{"formula": "hexagonal Na6AsBi (11-20)", "sg": "P-6m2, #187", "case": "thickness t = 13.1 Å", "xc": "GGA-PBEsol", "remark": "doubtful", "E_vac − E_F [eV]": 3.5}
{"formula": "SrCuO4", "sg": "P-1", "case": "(001) surface, 6.1 Å film", "xc": "HISS", "remark": "doubtful", "E_vac − E_F [eV]": 5.5}
{"formula": "LaNi2SnP", "sg": "P4/nmm", "case": "(100) surface, 10.6 Å film", "xc": "GGA-PBEsol", "E_vac − E_F [eV]": 3.9}
{"formula": "cubic ZrIrNiAl (110)", "sg": "F-43m, #216", "case": "thickness t = 4.4 Å", "xc": "LDA", "E_vac − E_F [eV]": 3.6}